Calculated properties

Holes in AgAlO2 (P63/mmc) was studied in HSE06+SOC, where its S (300 K, doping 1e+18 cm⁻³) equals 817 μV K⁻¹, its S (300 K, doping 1e+19 cm⁻³) equals 619 μV K⁻¹, its S (300 K, doping 1e+20 cm⁻³) equals 420 μV K⁻¹ and its S (300 K, doping 1e+21 cm⁻³) equals 220 μV K⁻¹.

Hole-type charge carriers in Ta<sub>3</sub>LaSr<sub>3</sub>O<sub>12</sub> (R3m, no. 160) was studied in r2SCAN+SOC, where its S (900 K, doping 1e+18 cm⁻³) equals 842 μV K⁻¹, its S (900 K, doping 1e+19 cm⁻³) equals 644 μV K⁻¹, its S (900 K, doping 1e+20 cm⁻³) equals 446 μV K⁻¹ and its S (900 K, doping 1e+21 cm⁻³) equals 248 μV K⁻¹.

Within r2SCAN+rVV10 and r2SCAN, hexagonal CdTe is found to have a square of the largest thickness-shear coupling factor k of 0.6 %, a max. e31,f (clamped film) of 0.14 C/m² and a maximum piezoelectric energy-harvesting figure of merit (FOM) of 0.2 GPa.

Within DFT-r2SCAN, Zr<sub>4</sub>Sb<sub>2</sub>AsP (P-3m1, no. 164) is found to have a plasma frequency of 2.4 eV, an RMS Fermi speed of 0.40 ×10⁶ m/s, a density of states at the Fermi level for both spins of 0.30 per eV per atom, an Eliashberg coupling constant λ of 0.17, a transport e-ph coupling strength (λ<sub>tr</sub>) of 0.20 and a phonon energy at 50% of the integrated transport EPC strength λ<sub>tr</sub> of 20 meV.

InAg<sub>7</sub> (Fm-3m, no. 225) was studied in DFT-r2SCAN, where its ΔE<sub>f</sub> equals 0.0 eV per atom.

Within r2SCAN and r2SCAN+rVV10, In<sub>2</sub>AsP (I-42d, no. 122) is found to have a highest polar longitudinal optical phonon frequency of 334 cm-1.

Within DFT-r2SCAN, ZnPdO3 (R-3) (at 600 K) is found to have an intragrain lattice thermal conductivity along a for a grain size of 100 nm of 4.3 W m-1 K-1, an intragranular κ<sub>lat</sub> along the b axis (grain size 100 nm) of 4.3 W m-1 K-1 and a lattice thermal conductivity along the c axis within a single 100 nm grain of 2.6 W m-1 K-1.

Within DFT-PBEsol, orthorhombic FeMnP (Pnma, no. 62) is found to have a minority-spin transport electron-phonon coupling constant of 0.49.

Cd<sub>4</sub>NaP<sub>3</sub> (R-3m, no. 166) was studied in DFT-r2SCAN, where its highest polar longitudinal optical phonon frequency equals 303 cm-1.

Cu<sub>2</sub>YO<sub>4</sub> (C2/c, no. 15) was studied in DFT-r2SCAN, where its first moment of the normalized yttrium partial phonon density of states equals 184 cm-1, its first moment of the normalized copper partial phonon density of states equals 252 cm-1 and its first moment of the normalized oxygen partial phonon density of states equals 443 cm-1.

Within r2SCAN+rVV10, AcSI (R-3m) (at 300 K) is found to have a phononic part of the thermal conductivity of 2.9 W m-1 K-1, an isotopically pure lattice thermal conductivity of 2.9 W m-1 K-1, a lattice thermal conductivity including grain-boundary scattering (100 nm grains) of 2.0 W m-1 K-1, a lattice contribution to the thermal diffusivity of 2.7 mm²/s, a constant-volume heat capacity of 1.04 MJ/(m³ K) and a heat-capacity-weighted anharmonic linewidth-to-frequency ratio in percent of 1.1.

Within r2SCAN+U, RhCo<sub>5</sub>O<sub>8</sub> (R-3m, no. 166) (absolute temperature 300 K) is found to have a median free path of the heat carriers of 210 nm, a median group velocity of heat-carrying phonons of 3.8 km/s and a κ-weighted median phonon relaxation time of 46 ps.

AsTeS2 (P1) was studied in r2SCAN+rVV10, where its relative change in cell parameter a (%) for a relative volume change of 1% equals 0.61, its per cent change in b-axis length for a unit-cell volume change of 1 per cent equals 0.25 and its % change in c per 1% change in cell volume equals 0.29.

Within DFT-r2SCAN, BaSiO<sub>3</sub> (P2<sub>1</sub>2<sub>1</sub>2<sub>1</sub>, no. 19) (remark: without LO-TO splitting) is found to have a highest optical phonon frequency at Γ of 1037 cm-1.

beta-LaSc<sub>3</sub>B<sub>4</sub>O<sub>12</sub> was studied in DFT-r2SCAN, where its powder d<sub>eff</sub> equals 1.61 pm/V, its maximum SHG coefficient d for parallel pump and harmonic polarizations equals 2.34 pm/V and its Miller coefficient equals 0.103 pm/V.

Within DFT-r2SCAN, GaAsO4 (I41md) is found to have a calculated bandgap of 1.2 eV.

Within r2SCAN+rVV10, CdCl2-type CdBr<sub>2</sub> is found to have a frequency of the highest phonon mode of 185 cm-1, a zone-center wavenumber ν<sub>LO</sub> of the highest longitudinal mode of 183 cm-1, a mean vibrational frequency of 104 cm-1, a Debye temperature from the mean phonon frequency of 199 K, a largest phonon DOS gap of 0 cm-1 and a vibrational zero-point energy of 19.3 meV/atom.

Ca<sub>5</sub>P<sub>8</sub> (C2/m, no. 12) was studied in DFT-r2SCAN, where its average on-site IFC (Ca) equals 80 N/m and its average on-site IFC (P) equals 162 N/m.

Within DFT-r2SCAN, GaKH<sub>4</sub> (Pnma, no. 62) is found to have a per-axis rms displacement of K atoms from equilibrium at 0 K of 0.073 Å, a per-axis rms displacement of Ga atoms from equilibrium at 0 K of 0.059 Å and a per-axis rms displacement of H atoms from equilibrium at 0 K of 0.170 Å.

Within r2SCAN+U, Al<sub>3</sub>CoO<sub>6</sub> (R3, no. 146) is found to have a per-axis rms displacement of Co atoms from equilibrium at 298 K of 0.044 Å, a per-axis rms displacement of Al atoms from equilibrium at 298 K of 0.053 Å and a per-axis rms displacement of O atoms from equilibrium at 298 K of 0.057 Å.

The Mo 3d core level of Y2Mo3Ge4 (Pnma) (reference: molybdenum, in space group 229) was studied in DFT-r2SCAN, where its core-level binding energy referenced to the Fermi level equals 227.58 eV, its core-level ΔE<sub>b</sub> equals -0.32 eV, its initial-state contribution to the core-level shift equals -0.06 eV and its final-state screening contribution to the chemical shift equals -0.25 eV.

TiMg<sub>6</sub>O<sub>8</sub> (Fm-3m, no. 225) was studied in DFT-r2SCAN, where its per-axis rms displacement of Mg atoms from equilibrium at 0 K equals 0.049 Å, its per-axis rms displacement of Ti atoms from equilibrium at 0 K equals 0.037 Å and its per-axis rms displacement of O atoms from equilibrium at 0 K equals 0.051 Å.

Holes in Hg3TeS2 (Cc) was studied in r2SCAN+SOC (remark: The undoped crystal's own electrons and holes change the coefficient by 10 μV/K or more up to 10¹⁹ per cm³ at 300 K, up to 10²⁰ at 600 K and up to 10²⁰ at 900 K, and the second set's often at heavier doping and lower temperature too. Those values, of which some even have their sign reversed, hang on the gap, and on giving electrons and holes the same relaxation time. r2SCAN usually makes a gap too narrow), where its S (600 K, doping 1e+18 cm⁻³) equals -54 μV K⁻¹, its S (600 K, doping 1e+19 cm⁻³) equals 0 μV K⁻¹, its S (600 K, doping 1e+20 cm⁻³) equals 183 μV K⁻¹ and its S (600 K, doping 1e+21 cm⁻³) equals 89 μV K⁻¹.

Within r2SCAN+SOC, electron carriers in Ga<sub>8</sub>As<sub>7</sub>P (F-43m, no. 216) is found to have a S (300 K, doping 1e+18 cm⁻³) of -158 μV K⁻¹, a S (300 K, doping 1e+19 cm⁻³) of -51 μV K⁻¹ and a S (300 K, doping 1e+20 cm⁻³) of -87 μV K⁻¹.

BaFeCr2O8 (C2/m) was studied in DFT-HSE06, where its high-frequency dielectric constant equals 5.09, its refractive index equals 2.26, its Δn equals 0.868, its normal-incidence reflectivity from ε<sub>∞</sub> equals 0.149 and its electronic polarizability volume equals 25.1 Å³ per formula unit.

Within r2SCAN+U, FeMnMg<sub>30</sub>O<sub>32</sub> (Pmmm, no. 47) (absolute temperature 600 K) is found to have an ω at 50% κ<sub>ph</sub> accumulation of 95 cm-1 and an ω at 90% κ<sub>ph</sub> accumulation of 324 cm-1.

Within DFT-r2SCAN, Cs2NaVO4 (P21/m) is found to have a per-axis rms displacement of Cs atoms from equilibrium at 298 K of 0.138 Å, a per-axis rms displacement of Na atoms from equilibrium at 298 K of 0.122 Å, a per-axis rms displacement of V atoms from equilibrium at 298 K of 0.099 Å and a per-axis rms displacement of O atoms from equilibrium at 298 K of 0.138 Å.

Within DFT-r2SCAN, Sr<sub>2</sub>BaSi<sub>3</sub>O<sub>9</sub> (P-1, no. 2) is found to have an RMS atomic displacement (Si, a axis, 298 K) of 0.078 Å, a √⟨u_b²⟩ of Si at 298 K of 0.078 Å, an rms displacement of Si along c at 298 K of 0.075 Å, an RMS atomic displacement (O, a axis, 298 K) of 0.100 Å, a √⟨u_b²⟩ of O at 298 K of 0.102 Å and an rms displacement of O along c at 298 K of 0.093 Å.

Mn<sub>2</sub>Ca<sub>3</sub>O<sub>7</sub> (Cmc2<sub>1</sub>, no. 36) (absolute temperature 300 K) was studied in r2SCAN+U, where its size of cubic forces relative to harmonic forces in per cent for classical thermal motion equals 14, its percentage contribution of four-phonon processes to the scattering of heat-carrying phonons equals 10 and its percentage contribution of tunneling to thermal conductivity equals 16.

Within DFT-r2SCAN, YBi3O6 (R-3) is found to have a wavenumber ν̃ of the most intense IR line of 270 cm-1, an intensity of the strongest IR band of 2613 km/mol, an IR intensity summed over all modes of 9888 km/mol and a highest polar longitudinal optical phonon frequency of 630 cm-1.

Within DFT-r2SCAN, Lu<sub>2</sub>Ge<sub>2</sub>O<sub>7</sub> (P4<sub>1</sub>2<sub>1</sub>2, no. 92) (remark: signs depend on the cell's orientation) is found to have an ionic contribution to the Pockels coefficient r<sub>41</sub> of 0.08 pm/V.

Within r2SCAN+SOC, hole-type charge carriers in PdHgP<sub>2</sub>O<sub>7</sub> (C2/c, no. 15) (remark: The undoped crystal's own electrons and holes change the coefficient by 10 μV/K or more up to 10¹⁸ per cm³ at 900 K, and the second set's often at heavier doping and lower temperature too. Those values hang on the gap, and on giving electrons and holes the same relaxation time. r2SCAN usually makes a gap too narrow. HSE06 gives these bands a gap of 3.38 eV; The holes are so heavy that they may hop rather than move in bands, which the calculation assumes) is found to have a S (600 K, doping 1e+18 cm⁻³) of 811 μV K⁻¹, a S (600 K, doping 1e+19 cm⁻³) of 612 μV K⁻¹, a S (600 K, doping 1e+20 cm⁻³) of 414 μV K⁻¹ and a S (600 K, doping 1e+21 cm⁻³) of 212 μV K⁻¹.